1. atomic hydrogen on the (10-15) surface of ruthenium precovered with 1.8 ethylcyclopentadienyl groups per square nanometer, 1.69 nm² cell: rev-vdW-DF2 smallest bond length between H of the adsorbate and Ru of the surface 1.87 Å